Computed values

When GeAsSe (Pnna) (+1.5% biaxial strain in the (001) plane) is calculated with PET-MAD-S 1.6+D3(BJ) (machine-learned potential), the lowest optical phonon at the zone centre (negative if imaginary) is 24.40 cm⁻¹.

When trigonal Hf₂SnSSe₅ (#156) is calculated with rVV10, the lowest optical phonon at the zone centre (negative if imaginary) is 17.24 cm⁻¹.

When MgSbO2F (P21/m) (+2% uniaxial strain along [001]) is calculated with r2SCAN+rVV10, the lowest optical phonon at the zone centre (negative if imaginary) is 93.03 cm⁻¹.

When trigonal ordered Rb₀.₅K₀.₅AgTe (#164) is calculated with vdW-DF3-opt2, the lowest optical phonon at the zone centre (negative if imaginary) is 38.91 cm⁻¹.

We ran r2SCAN+D3(BJ) on AlGaSnI6 (R3) (+1% uniaxial strain along [1-100]) and found that its lowest optical phonon at the zone centre (negative if imaginary) is 22.44 cm⁻¹.

When SrCaAsCl (R3m) is calculated with PET-OMat-S (machine-learned potential), the lowest optical phonon at the zone centre (negative if imaginary) is 66.86 cm⁻¹.

When rhombohedral ZnSe (#160) is calculated with DFT-PBEsol, the lowest optical phonon at the zone centre (negative if imaginary) is 36.64 cm⁻¹.

We ran DFT-PBEsol on rhombohedral LaGaSe₂ (#166) and found that its lowest optical phonon at the zone centre (negative if imaginary) is 62.22 cm⁻¹, its mean electronic relative permittivity is 9.448 and its long-wavelength refractive index (mean over directions) is 3.074.

When trigonal Cd₂HgZn₃S₆ (#156) (+2% (101̄0) biaxial strain, out-of-plane dimension fixed) is calculated with DFT-PBEsol, the lowest optical phonon at the zone centre (negative if imaginary) is 25.52 cm⁻¹.

When Mg2Si3GeO10 (P-1) is calculated with DFT-PBEsol, the lowest optical phonon at the zone centre (negative if imaginary) is 152.8 cm⁻¹, the mean electronic relative permittivity is 3.181 and the long-wavelength refractive index (mean over directions) is 1.784.

When rhombohedral MgLa₂GeO₆ (#148) is calculated with r2SCAN+D3(BJ), the lowest optical phonon at the zone centre (negative if imaginary) is 42.96 cm⁻¹, the mean electronic relative permittivity is 4.386, the long-wavelength refractive index (mean over directions) is 2.094 and the birefringence (extraordinary less ordinary index) is -0.039.

When monoclinic La₂Ag₂O₅ (#12) (-4.5% (100) biaxial strain) is calculated with SevenNet-l3i5 (machine-learned potential), the lowest optical phonon at the zone centre (negative if imaginary) is 63.56 cm⁻¹.

We ran DFT-PBEsol on KInAg2F4 (Pm) and found that its lowest optical phonon at the zone centre (negative if imaginary) is 27.83 cm⁻¹.

We ran DFT-PBEsol on tetragonal Na₃ReO₄ (#121) and found that its lowest optical phonon at the zone centre (negative if imaginary) is 99.46 cm⁻¹, its mean electronic relative permittivity is 3.485 and its long-wavelength refractive index (mean over directions) is 1.867.

We ran PET-OMAD-S (machine-learned potential) on rhombohedral Ba₂CuSi (#160) and found that its lowest optical phonon at the zone centre (negative if imaginary) is 54.96 cm⁻¹.

When hexagonal Zr₃Ti₃Sn₂Si (#189) is calculated with PET-OMAD-S (machine-learned potential), the lowest optical phonon at the zone centre (negative if imaginary) is 112.2 cm⁻¹.